DFT results

RbKPdBr3Cl (Pm) / HSE06 / mean atomic volume: 35.8 Å3/atom
BiAlO3 (Cm) / HSE06 / mean atomic volume: 11.9 Å3/atom
MoNi2 (Cmcm) / OFR2 / mean atomic volume: 11.9 Å3/atom
ordered Al0.75Ga0.25P (Amm2) / PBEsol+D3(BJ) / mean atomic volume: 21.1 Å3/atom
HfSe2 (hafnium diselenide) (Fddd) / HSE06 / mean atomic volume: 26.2 Å3/atom
ScNiGa5 (P4/mmm) / PBEsol / mean atomic volume: 15.7 Å3/atom
Rb2GeCl2Br4 (C2/m) / r2SCAN / mean atomic volume: 31.1 Å3/atom
Hf4Au4In3Ga (P-43m) / HSE06 / mean atomic volume: 21.7 Å3/atom
Hf3WC4 (Pm-3m) / PET-OMAD-S (machine-learned potential) / mean atomic volume: 11.6 Å3/atom
Nb4CN3 (Fmm2) / MACE-MPA-0 (machine-learned potential) / mean atomic volume: 11.1 Å3/atom
PbGeS2Se2 (C2/m) / vdW-DF2 / mean atomic volume: 26.5 Å3/atom
CdIn2SiO6 (R3) / MACE-MPA-0+D3(BJ) (machine-learned potential) / mean atomic volume: 11.6 Å3/atom
TaV2SiC4 (P3m1), ε_biax = -1% in the (10-10) plane / r²SCAN+SOC / mean atomic volume: 11.6 Å3/atom
CsScBiH (P3m1) / SCAN0 / mean atomic volume: 34.4 Å3/atom
In2BP3 (Imm2) / MACE-MPA-0+D3(BJ) (machine-learned potential) / mean atomic volume: 20.2 Å3/atom
ordered Al0.5In0.5N (P-4m2), +3% uniaxial strain parallel to [100] / PBEsol+D4 / mean atomic volume: 12.7 Å3/atom